DFT results

The reaction O-H* + O-SiF3* → (O)2SiF2* + HF (later ligand exchange; following O-H* + SiF4 → O-SiF3* + HF; the grafted Si is bonded to one O of the surface) on amorphous SiO2 with 4.1 OH/nm² (in-plane supercell area 1.45 nm²) was studied in r2SCAN+rVV10 (remark: one patch of a glass that a learned potential made), where its lower bound on the size of the imaginary frequency along the reaction coordinate at the TS equals 174 cm^-1.
The reaction O-H* + O-Mg(C5H5)* → (O)2Mg* + CpH (later ligand exchange; following O-H* + MgCp2 → O-Mg(C5H5)* + CpH; the grafted Mg is bonded to two O and one OH of the surface) on monoclinic HfO2(-111) hydroxylated to 2.3 terminal OH/nm² and 2.3 bridging OH/nm² (A_cell = 1.31 nm²) was studied in r2SCAN+rVV10 (remark: so low a frequency is only rough), where its lower limit for the imaginary reaction-coordinate frequency of the activated complex equals 103 cm^-1.
Within r2SCAN+rVV10, the reaction ZnEt2 → ZnEt* + Et* (dissociative adsorption) on bare monoclinic ZrO2(-111) (A_cell = 1.33 nm²) (remark: the saddle may be that of another motion; so low a frequency is only rough) is found to have a lower limit for the imaginary reaction-coordinate frequency of the activated complex of 78 cm^-1.
Within r2SCAN+rVV10, the reaction N-GaMe2* + NH3 + NH3 → N-GaMe(NH2)* + CH4 + NH3 (co-reactant's ligand exchange; following N-H* + GaMe3 → N-GaMe2* + CH4; the grafted Ga is bonded to one N and one NH2 of the surface) on GaN(10-10), with one NH2 on each top Ga and one H on each top N (0.99 nm² cell) is found to have a lower limit for the imaginary reaction-coordinate frequency of the activated complex of 1171 cm^-1.
The reaction SiH2(NEt2)2 → SiH2(NEt2)* + NEt2* (dissociative adsorption) on bare α-Al2O3(0001) (A_cell = 1.37 nm²) was studied in r2SCAN+rVV10 (remark: the saddle may be that of another motion; so low a frequency is only rough), where its lower limit for the imaginary reaction-coordinate frequency of the activated complex equals 134 cm^-1.